First-principles data

DyZn$_{12}$ (I4/mmm, tetragonal) by r²SCAN => plasma frequency 5.91 eV, rms Fermi velocity 10.9 ×10⁵ m/s, resistivity times mean free path 15.9 ×10⁻¹⁶ Ω m², lowest plasma frequency 5.17 eV, highest plasma frequency 7.18 eV, resistivity times mean free path along best axis 11.1 ×10⁻¹⁶ Ω m²
La3IrAu2 (C2/m) by r²SCAN => plasma frequency 3.35 eV, rms Fermi velocity 4.83 ×10⁵ m/s, resistivity times mean free path 22.3 ×10⁻¹⁶ Ω m², lowest plasma frequency 3.28 eV, highest plasma frequency 3.43 eV, resistivity times mean free path along best axis 20.6 ×10⁻¹⁶ Ω m²
HfTi$_{4}$In$_{5}$ (P4/mmm, tetragonal) by r²SCAN => plasma frequency 2.80 eV, rms Fermi velocity 3.49 ×10⁵ m/s, resistivity times mean free path 24.7 ×10⁻¹⁶ Ω m², lowest plasma frequency 1.96 eV, highest plasma frequency 3.14 eV, resistivity times mean free path along best axis 19.3 ×10⁻¹⁶ Ω m²
CaRh$_{6}$SbAs$_{3}$ (P$\bar{6}$m2, hexagonal) by r²SCAN => plasma frequency 2.80 eV, rms Fermi velocity 3.24 ×10⁵ m/s, resistivity times mean free path 21.6 ×10⁻¹⁶ Ω m², lowest plasma frequency 2.74 eV, highest plasma frequency 2.90 eV, resistivity times mean free path along best axis 19.2 ×10⁻¹⁶ Ω m²
Cu3Au6Zn2 (P-1) by r²SCAN => plasma frequency 7.76 eV, rms Fermi velocity 11.5 ×10⁵ m/s, resistivity times mean free path 9.60 ×10⁻¹⁶ Ω m², lowest plasma frequency 7.44 eV, highest plasma frequency 8.29 eV, resistivity times mean free path along best axis 8.42 ×10⁻¹⁶ Ω m²
Ti$_{4}$Ge$_{2}$CN (P$\bar{3}$m1, trigonal) by r²SCAN => plasma frequency 4.76 eV, rms Fermi velocity 5.39 ×10⁵ m/s, resistivity times mean free path 12.4 ×10⁻¹⁶ Ω m², lowest plasma frequency 3.43 eV, highest plasma frequency 5.30 eV, resistivity times mean free path along best axis 10.1 ×10⁻¹⁶ Ω m²
TiPd$_{5}$Au$_{4}$ (C2/m, monoclinic) by r²SCAN => plasma frequency 3.63 eV, rms Fermi velocity 4.43 ×10⁵ m/s, resistivity times mean free path 18.3 ×10⁻¹⁶ Ω m², lowest plasma frequency 3.02 eV, highest plasma frequency 4.28 eV, resistivity times mean free path along best axis 15.5 ×10⁻¹⁶ Ω m²
LuFe$_{4}$B (P6/mmm, hexagonal) by r²SCAN => plasma frequency 3.45 eV, rms Fermi velocity 4.06 ×10⁵ m/s, resistivity times mean free path 19.1 ×10⁻¹⁶ Ω m², lowest plasma frequency 2.78 eV, highest plasma frequency 4.50 eV, resistivity times mean free path along best axis 14.1 ×10⁻¹⁶ Ω m²
Ca2Zn5Al3 (Ibam) by r²SCAN => plasma frequency 5.62 eV, rms Fermi velocity 7.99 ×10⁵ m/s, resistivity times mean free path 13.0 ×10⁻¹⁶ Ω m², lowest plasma frequency 5.35 eV, highest plasma frequency 6.06 eV, resistivity times mean free path along best axis 11.8 ×10⁻¹⁶ Ω m²
VFeCoGe (F$\bar{4}$3m, cubic) by r²SCAN => plasma frequency 1.99 eV, rms Fermi velocity 2.48 ×10⁵ m/s, resistivity times mean free path 30.8 ×10⁻¹⁶ Ω m², spin polarisation of current 94 %
La$_{6}$AsO$_{12}$ (R$\bar{3}$, rhombohedral) by r²SCAN => plasma frequency 0.71 eV, rms Fermi velocity 0.78 ×10⁵ m/s, resistivity times mean free path 82.0 ×10⁻¹⁶ Ω m², lowest plasma frequency 0.66 eV, highest plasma frequency 0.74 eV, resistivity times mean free path along best axis 76.1 ×10⁻¹⁶ Ω m²
Zr4Ni3Rh (Pmm2) by r²SCAN => plasma frequency 3.36 eV, rms Fermi velocity 3.23 ×10⁵ m/s, resistivity times mean free path 15.7 ×10⁻¹⁶ Ω m², lowest plasma frequency 3.04 eV, highest plasma frequency 3.53 eV, resistivity times mean free path along best axis 13.8 ×10⁻¹⁶ Ω m²
Nb$_{3}$Ru$_{3}$Ir$_{2}$ (Pmmm, orthorhombic) by r²SCAN => plasma frequency 4.95 eV, rms Fermi velocity 4.85 ×10⁵ m/s, resistivity times mean free path 10.7 ×10⁻¹⁶ Ω m², lowest plasma frequency 4.05 eV, highest plasma frequency 5.36 eV, resistivity times mean free path along best axis 8.68 ×10⁻¹⁶ Ω m²
ScCo$_{2}$Al (Fm$\bar{3}$m, cubic) by r²SCAN => plasma frequency 3.31 eV, rms Fermi velocity 4.04 ×10⁵ m/s, resistivity times mean free path 20.3 ×10⁻¹⁶ Ω m²
Ce$_{3}$ZnS$_{6}$ (Cmc2$_{1}$, orthorhombic) by r²SCAN => plasma frequency 0.20 eV, rms Fermi velocity 0.14 ×10⁵ m/s, resistivity times mean free path 185 ×10⁻¹⁶ Ω m², lowest plasma frequency 0.07 eV, highest plasma frequency 0.27 eV, resistivity times mean free path along best axis 119 ×10⁻¹⁶ Ω m²
Ti$_{2}$CN (R$\bar{3}$m, rhombohedral) by r²SCAN => plasma frequency 6.20 eV, rms Fermi velocity 6.57 ×10⁵ m/s, resistivity times mean free path 8.79 ×10⁻¹⁶ Ω m², lowest plasma frequency 6.10 eV, highest plasma frequency 6.25 eV, resistivity times mean free path along best axis 8.72 ×10⁻¹⁶ Ω m²
YZrGa4 (Immm) by r²SCAN => plasma frequency 3.81 eV, rms Fermi velocity 5.90 ×10⁵ m/s, resistivity times mean free path 21.2 ×10⁻¹⁶ Ω m², lowest plasma frequency 3.51 eV, highest plasma frequency 4.20 eV, resistivity times mean free path along best axis 19.8 ×10⁻¹⁶ Ω m²
Y$_{3}$ScNi$_{8}$ (R3m, rhombohedral) by r²SCAN => plasma frequency 2.77 eV, rms Fermi velocity 3.15 ×10⁵ m/s, resistivity times mean free path 21.9 ×10⁻¹⁶ Ω m², lowest plasma frequency 2.75 eV, highest plasma frequency 2.78 eV, resistivity times mean free path along best axis 21.7 ×10⁻¹⁶ Ω m²
Pd$_{6}$CuSn$_{2}$ (P4$_{2}$/mnm, tetragonal) by r²SCAN => plasma frequency 5.26 eV, rms Fermi velocity 6.35 ×10⁵ m/s, resistivity times mean free path 12.7 ×10⁻¹⁶ Ω m², lowest plasma frequency 4.88 eV, highest plasma frequency 5.44 eV, resistivity times mean free path along best axis 12.6 ×10⁻¹⁶ Ω m²
NiAuGa (C2/m, monoclinic) by r²SCAN => plasma frequency 4.60 eV, rms Fermi velocity 5.88 ×10⁵ m/s, resistivity times mean free path 15.2 ×10⁻¹⁶ Ω m², lowest plasma frequency 4.33 eV, highest plasma frequency 4.75 eV, resistivity times mean free path along best axis 13.3 ×10⁻¹⁶ Ω m²
V4Mn3Fe (Pmmm) by r²SCAN => plasma frequency 4.49 eV, rms Fermi velocity 4.07 ×10⁵ m/s, resistivity times mean free path 11.7 ×10⁻¹⁶ Ω m², lowest plasma frequency 4.29 eV, highest plasma frequency 4.69 eV, resistivity times mean free path along best axis 11.4 ×10⁻¹⁶ Ω m²
Y$_{2}$ScGa$_{2}$ (C2/m, monoclinic) by r²SCAN => plasma frequency 2.01 eV, rms Fermi velocity 2.51 ×10⁵ m/s, resistivity times mean free path 33.4 ×10⁻¹⁶ Ω m², lowest plasma frequency 1.45 eV, highest plasma frequency 2.64 eV, resistivity times mean free path along best axis 20.8 ×10⁻¹⁶ Ω m²
Zr$_{3}$Rh$_{4}$Zn (R$\bar{3}$m, rhombohedral) by r²SCAN => plasma frequency 4.24 eV, rms Fermi velocity 3.86 ×10⁵ m/s, resistivity times mean free path 11.2 ×10⁻¹⁶ Ω m², lowest plasma frequency 4.14 eV, highest plasma frequency 4.29 eV, resistivity times mean free path along best axis 11.2 ×10⁻¹⁶ Ω m²
Fe$_{6}$RhSi (P4/mmm, tetragonal) by r²SCAN => plasma frequency 5.04 eV, rms Fermi velocity 4.05 ×10⁵ m/s, resistivity times mean free path 10.5 ×10⁻¹⁶ Ω m², lowest plasma frequency 4.86 eV, highest plasma frequency 5.37 eV, resistivity times mean free path along best axis 9.74 ×10⁻¹⁶ Ω m²